## willemite-II silicon nitride
PBE results
total energy with respect to the P31c structure: 99.27 meV per atom